First-principles data

rev-vdW-DF2//r2SCAN+rVV10 gives a neutral Sn atom on Si's site in bare Si(001)-(2×1) surface, biaxial strain −1.5% (2.29 nm² cell) (remark: r2SCAN+rVV10 missed its lab check) an energy of the atom in the sixth layer relative to the ninth layer of -0.02 eV.

rev-vdW-DF2//r2SCAN+rVV10 predicts that the ligand transfer F* + AlCl(CH3)2 → CH3* + AlFCl(CH3), which hands CH3 to the added Hf atom (originally bonded to 6 F) on (100) surface of HfF4 with one extra HfF4 unit (1.52 nm² cell) (remark: not checked against measurements) has an E_ads of the reactant prior to reaction (more negative = stronger binding) of -1.50 eV, a ΔE_r from isolated reactants to desorbed products of 0.38 eV, an energy change from the separated reactants to the products as adsorbed, desorption not included of -0.91 eV and an E_des(product) of 1.30 eV.

ωB97X-D3(BJ) predicts that the encounter complex in the gas-phase protolytic reaction of ScBr3 with CH3OH yielding Sc(CH3O)Br2 and HBr (singlet) has a S − ΣS(free reactants) at 298 K, 1 bar of -138.5 J/(mol K) and a net Hirshfeld charge on the first reactant moiety of -0.31 e.

RPBE//rev-vdW-DF2 predicts that N-terminated ε-TaN(10-11) covered with atomic hydrogen (1.12 nm² cell) (remark: not checked against measurements) has an E_f per adsorbate at 0.9 nm⁻² (average, referenced to H2(g)) of -0.80 eV, an E_f per adsorbate at 3.6 nm⁻² (average, referenced to H2(g)) of -0.80 eV, an E_f per adsorbate at 7.1 nm⁻² (average, referenced to H2(g)) of -0.71 eV, an E_f per adsorbate at 14.3 nm⁻² (average, referenced to H2(g)) of -0.49 eV, an E_f per adsorbate at 17.9 nm⁻² (average, referenced to H2(g)) of -0.43 eV and an E_f per adsorbate at 21.4 nm⁻² (average, referenced to H2(g)) of -0.26 eV.

r2SCAN gives an O atom (bonded to 2 In and 1 Ga; 2.83 Å from the defect) at an O vacancy holding one H (charge -1; as H on metal; the missing O was bonded to 3 In and 1 Ga; nearest metals Ga at 1.9 Å, In at 2.6 Å, In at 2.7 Å, In at 3.1 Å and Ga at 3.2 Å) in amorphous InGaZnO4 of low density (5.53 g/cm³) (remark: not checked against measurements; a learned potential made the glass; metals trap two of the electrons, and in HSE06 such forms are almost never as stable as charge +1; includes a lasting rearrangement of the glass; without the cell's charged background, about 0.2 eV higher per unit of positive charge; with the core hole its sign may differ) an O 1s binding energy shift without final-state effects, relative to the O average in the defect-free film of 0.21 eV and an initial-state O 1s core-level binding energy shift relative to the same atom in the defect-free structure of 0.26 eV.

a collision-limit estimate on CCSD(T)//PBE0-D3(BJ) gives the gas-phase reaction Y(nPr)3 → Y(nPr)2 + nPr (remark: not checked against measurements) an upper-bound log10 k(p→∞) at 200 °C, with k in s⁻¹ of -10.6, an upper-bound log10 k(p→∞) at 300 °C, with k in s⁻¹ of -5.1 and an upper-bound log10 k(p→∞) at 400 °C, with k in s⁻¹ of -1.3.

r2SCAN+rVV10//rev-vdW-DF2 predicts that the reaction SiH4* + Cl* → SiH3* + HCl* on Si-terminated IrSi(011) (axes b < a < c) (remark: not checked against measurements) has a reaction energy for separately adsorbed reactants and products of -0.25 eV.

binary-encounter-Bethe (BEB) theory on Hartree-Fock orbitals with an ωB97M-V threshold gives gaseous Zr(OH)4 (name: tetrahydroxozirconium) (remark: not checked against measurements; Hartree-Fock's electronic state may differ from DFT's) a Maxwellian electron-impact ionization rate coefficient at T_e = 2 eV of 1.6e-16 m³/s, a Maxwellian electron-impact ionization rate coefficient at T_e = 3 eV of 1.6e-15 m³/s, a Maxwellian electron-impact ionization rate coefficient at T_e = 5 eV of 1.2e-14 m³/s and a Maxwellian electron-impact ionization rate coefficient at T_e = 10 eV of 6.7e-14 m³/s.